First-principles data

Within r²SCAN ΔSCF, a random atom in amorphous phase of In-Ga-Zn-O with 1:4:1 cation stoichiometry (without defects) (remark: not checked against measurements; a learned potential made the glass) is found to have an O 1s core-level binding energy shift relative to the O average in the defect-free film (maximum over 64 sites) of 1.09 eV, a 1σ of the O 1s CLS (N = 64 sites) of 0.43 eV, an average O 1s binding energy of the 12 sites bonded to 2 Ga and 1 Zn minus the average for O in the defect-free film of -0.02 eV, an avg. ΔBE(O 1s) (14 sites bonded to 3 Ga, vs. mean O BE of the defect-free film) of 0.07 eV, an average O 1s binding energy of the 3 sites bonded to 3 Ga and 1 Zn minus the average for O in the defect-free film of 0.21 eV and an average O 1s binding energy of the 15 sites bonded to 1 In and 2 Ga minus the average for O in the defect-free film of -0.11 eV. An O atom (bonded to C, and to Ga of the surface) of intact adsorbed acetic acid on clean In0.5Ga0.5As(110) slab (adsorbed at a surface density of 0.69 × 10¹⁴ per cm²) was studied in HSE06 ΔSCF on r²SCAN+rVV10 geometries (remark: not checked against measurements; the alloy is an ordered stand-in; less sure, as electrons probably drifted into a level that the hole pulls down), where its O 1s core-level shift (CLS) from the line of O bound to C in gas-phase AcOH equals -0.51 eV. An O atom (in C11H10Co2O5; bonded to C, and to 3 W of the surface) of the adsorbed product of the step CCTBA → CO* + C11H10Co2O5* (CCTBA dissociates at its Co-C bond) on bare W(110) (coverage 0.88 per nm²) was studied in PBEsol ΔSCF on r²SCAN+rVV10 geometries (remark: not checked against measurements; the product may have lower forms), where its ΔE_B(O 1s) + Φ(adsorbate-free surface), relative to gaseous Co2(CO)6(HC≡CtBu), O bonded to C equals -2.32 eV. An O atom (bonded to 2 Si at 1.61 to 1.62 Å with an angle of 138°; 3.8 Å from the defect's centre; 0.3 Å into the Si from the interface) at C on Si's site with added H (charge 0; spin moment 1 μB; 3.7 Å into the Si from the interface) in a stack of SiO2 on Si(001) was studied in PBEsol ΔSCF on HSE06 geometries (remark: atoms' shifts narrowly missed their lab check; one small model of the interface; the mean of any spin-split line; includes this model's interface dipole), where its O 1s core-level shift with respect to the mean binding energy in the interior of a-SiO2 without the defect equals -1.02 eV. An O atom (bonded to 2 Zr at 2.02 to 2.06 Å and 1 Hf at 2.20 Å; 2.0 Å from the defect's centre; 3.5 Å into the amorphous Hf0.5Zr0.5O2 from the interface) at an O vacancy (charge 0; 2.7 Å into the amorphous Hf0.5Zr0.5O2 from the interface) in a stack of amorphous Hf0.5Zr0.5O2 on amorphous SiO2 was studied in HSE06 ΔSCF (remark: atoms' shifts narrowly missed their lab check; one small model of the interface), where its O 1s core-level shift with respect to the mean binding energy in the interior of a-Hf0.5Zr0.5O2 without the defect equals 0.16 eV. Within LAK ΔSCF on r²SCAN geometries, an O atom (of a hydroxyl; neighbours Zn at 2.04 Å (which has 5 O), Zn at 2.04 Å (4 O), Zn at 2.09 Å (4 O); H at 1.002 Å; 1.0 Å from the defect) at interstitial H (charge -1; as a hydroxyl; nearest metals Zn at 2.3 Å, Zn at 2.5 Å, Zn at 2.5 Å, Zn at 2.6 Å and Ga at 2.9 Å) in amorphous phase of In-Ga-Zn-O with 1:1:4 cation stoichiometry (remark: a learned potential made the glass; it may ionize in a larger cell; metals trap two of the electrons, and in HSE06 such forms are almost never as stable as charge +1; includes a lasting rearrangement of the glass; without the cell's charged background, about 0.2 eV higher per unit of positive charge) is found to have an O 1s binding energy relative to the average for oxygen in the defect-free film of 1.12 eV. Within PBEsol ΔSCF on r²SCAN+rVV10 geometries, an O atom (bonded to C and Ti) of intact adsorbed Ti(OiPr)4 on bare Ir(111) (coverage 0.63 per nm²) (remark: not checked against measurements; a charge-transfer final state, so the main line may lie higher) is found to have a core-level O 1s binding-energy shift (relative to O bonded to C and Ti in gaseous Ti(OiPr)4, after adding the adsorbate-free surface's work function) of 0.65 eV. Within LAK ΔSCF on r²SCAN geometries, an O atom (of a hydroxyl; neighbours In at 2.10 Å (which has 5 O), In at 2.20 Å (6 O); H at 1.008 Å; 1.01 Å from the defect) at interstitial H (charge +1; as a hydroxyl; nearest metals Zn at 2.5 Å, In at 2.6 Å, In at 2.7 Å, Zn at 2.9 Å and In at 3.1 Å) in amorphous phase of In-Ga-Zn-O with 2:1:2 cation stoichiometry (remark: a learned potential made the glass; without the cell's charged background, about 0.2 eV higher per unit of positive charge) is found to have an O 1s binding energy relative to the average for oxygen in the defect-free film of 1.13 eV. Within PBEsol ΔSCF on r²SCAN+rVV10 geometries, an O atom (bonded to C and Nb; accepting 2 H bonds from O; one of 5 alike) of intact adsorbed Nb(OEt)5 on surface-hydroxylated (0001) α-Al2O3 (areal density of bridging OH = 15.3 nm⁻²) (adsorbed at a surface density of 0.73 × 10¹⁴ per cm²) (remark: not checked against measurements) is found to have a core-level O 1s binding-energy shift (relative to O bonded to C and Nb in gaseous Nb(OEt)5) of -0.84 eV. An O atom (neighbours In at 2.05 Å (which has 4 O), In at 2.09 Å (5 O), In at 2.10 Å (6 O); 2.91 Å from the defect) at an O vacancy (charge 0; the missing O was bonded to 4 In; nearest metals In at 1.9 Å, In at 2.1 Å, In at 2.3 Å, In at 2.8 Å and In at 3.9 Å) in a-In2O3 was studied in LAK ΔSCF on r²SCAN geometries (remark: not checked against measurements; a learned potential made the glass; the structure isn't a minimum in HSE06; it may ionize in a larger cell), where its O 1s binding energy relative to the average for oxygen in the defect-free film equals -0.24 eV. An O atom (bonded to 1 S at 1.53 Å and 1 Ga at 1.92 Å with an angle of 131°; bonded to the added S; 3.4 Å into the amorphous InGaZnO4 from the interface) at an O vacancy with added S (charge +6; 2.8 Å into the amorphous InGaZnO4 from the interface) in a stack of amorphous SiO2/amorphous InGaZnO4 heterostructure was studied in HSE06 ΔSCF (remark: atoms' shifts narrowly missed their lab check; one small model of the interface; includes a wider rearrangement of the stack; an unsure alignment; atoms move off their sites; the passivant doesn't stay bonded at the defect), where its E_B(O 1s, with defect) − E_B(O 1s, same atom without defect) equals 2.48 eV. An O atom (bonded to 1 Si at 1.59 Å and 1 Hf at 1.99 Å with an angle of 141°; 4.6 Å from the defect's centre; 1.3 Å into the amorphous SiO2 from the interface) at an O vacancy (charge -1; spin moment 1 μB; 0.6 Å into the amorphous SiO2 from the interface) in a stack of m-HfO2(001) on a-SiO2 was studied in r²SCAN ΔSCF on HSE06 geometries (remark: atoms' shifts narrowly missed their lab check; one small model of the interface; the mean of any spin-split line), where its E_B(O 1s, with defect) − E_B(O 1s, same atom without defect) equals -0.34 eV. Within HSE06 ΔSCF on r²SCAN geometries, an O atom (neighbours Ga at 1.82 Å (which has 4 O), In at 2.06 Å (6 O), In at 2.20 Å (4 O); 2.41 Å from the defect) at an O vacancy with one H 2.6 Å away (charge -1; as H on metal; the missing O was bonded to 3 In; the metals nearest to the vacant site are In at 1.5 Å, In at 2.0 Å, In at 2.3 Å, Ga at 3.1 Å and Zn at 3.2 Å) in amorphous phase of In-Ga-Zn-O with 2:3:1 cation stoichiometry (remark: not checked against measurements; a learned potential made the glass; metals trap two of the electrons, and in HSE06 such forms are almost never as stable as charge +1; without the cell's charged background, about 0.2 eV higher per unit of positive charge) is found to have an O 1s binding energy relative to the average for oxygen in the defect-free film of -0.76 eV. An O atom (bonded to 3 Al at 1.81 to 1.98 Å; 4.8 Å from the defect's centre; 1.0 Å into the amorphous Al2O3 from the interface) at an O vacancy (charge 0; 2.0 Å into the amorphous Al2O3 from the interface) in a stack of amorphous Al2O3/amorphous InGaZnO4 heterostructure was studied in PBEsol ΔSCF on HSE06 geometries (remark: atoms' shifts narrowly missed their lab check; one small model of the interface; includes a wider rearrangement of the stack), where its O 1s core-level shift with respect to the mean binding energy in the interior of a-Al2O3 without the defect equals 0.52 eV, its oxygen 1s chemical shift excluding final-state screening, referred to the average photoemission line inside the amorphous Al2O3 film without the defect equals 0.76 eV and its O 1s final-state shift, referenced to the mean peak position in the interior of the pristine amorphous Al2O3 equals -0.24 eV. An O atom (bonded to 2 Si at 1.66 Å with an angle of 165°; 3.2 Å from the defect's centre; 2.8 Å into the amorphous SiO2 from the SiO2/HfO2 interface nearest the channel's lower face) at a Si dangling bond (backed by two Ge and one Si) with added F (charge 0; at the Si0.75Ge0.25/SiO2 interface at the channel's lower face) in a stack of HfO2/SiO2 on Si0.75Ge0.25(001) strained to Si was studied in r²SCAN ΔSCF on HSE06 geometries (remark: atoms' shifts narrowly missed their lab check; one small model of the interface; the alloy is an ordered stand-in), where its E_B(O 1s, with defect) − E_B(O 1s, same atom without defect) equals -0.04 eV. An O atom (neighbours Ga at 1.87 Å (which has 5 O), In at 2.08 Å (4 O), In at 2.21 Å (5 O); 1.61 Å from the defect) at an O vacancy (charge +2; the missing O was bonded to 2 In, 1 Ga and 1 Zn; nearest metals In at 2.1 Å, Ga at 2.4 Å, In at 2.7 Å, Zn at 2.7 Å and In at 3.5 Å) in amorphous phase of In-Ga-Zn-O with 2:1:1 cation stoichiometry was studied in r²SCAN ΔSCF (remark: not checked against measurements; a learned potential made the glass; without the cell's charged background, about 0.2 eV higher per unit of positive charge), where its O 1s binding energy relative to the average for oxygen in the defect-free film equals 0.61 eV.